Ni₄B₃ on Cd₂SeTe(001) | DFT-r2SCAN | interface energy 1.53 J/m²
Be on Ge(111) | DFT-r2SCAN | interface energy 1.32 J/m²
TaAl₃ on InGaAs₂(001) | DFT-r2SCAN | interface energy 1.19 J/m²
Co2Si on AlP(001) | DFT-r2SCAN | interface energy 1.66 J/m²
LaNi₃ on 4H-SiC(0001̄) | DFT-r2SCAN | interface energy 0.79 J/m²
Ba on ZnO(101̄0) | DFT-r2SCAN | interface energy -4.53 J/m²
HfNi₂Ga on CdSe(0001̄) | DFT-r2SCAN | interface energy -0.17 J/m²
Dy on InAlP2(110) | DFT-r2SCAN | interface energy -3.82 J/m²
α-FeSi₂ on Si(111), with Ga segregated at the interface | DFT-r2SCAN | interface energy 1.36 J/m²
Mo₂C on c-BN(001) | DFT-r2SCAN | interface energy 4.67 J/m²
YCu2 on 6H-SiC(0001) | DFT-r2SCAN | interface energy 1.24 J/m²
WRh₃ on Si(110) | DFT-r2SCAN | interface energy -0.24 J/m²
Y₂C on β-Ga₂O₃(100) | DFT-r2SCAN | interface energy -5.72 J/m²
Ni₂Si on Si(110), with W segregated at the interface | DFT-r2SCAN | interface energy 1.14 J/m²
Ta₂Si on c-BN(001) | DFT-r2SCAN | interface energy 4.47 J/m²
Lu₃Si₅ on Si(110), with S segregated at the interface | DFT-r2SCAN | interface energy 0.17 J/m²
CuGa₂ on GaAs(110) | DFT-r2SCAN | interface energy 0.73 J/m²
Sc5Si3 on Si(111), with segregated W | DFT-r2SCAN | interface energy 0.47 J/m²
V₂C on Ge(111) | DFT-r2SCAN | interface energy 1.44 J/m²
VAu₂ on ZnO(0001̄) | DFT-r2SCAN | interface energy 0.97 J/m²
HfNi₂Si₂ on 3C-SiC(001) | DFT-r2SCAN | interface energy 2.18 J/m²
TaIr₃ on ZnSe(001) | DFT-r2SCAN | interface energy 1.71 J/m²
Ni₃Sn₄ on β-Ga₂O₃(2̄01) | DFT-r2SCAN | interface energy 1.45 J/m²
Cu₂As on SiGe(001) | DFT-r2SCAN | interface energy 0.09 J/m²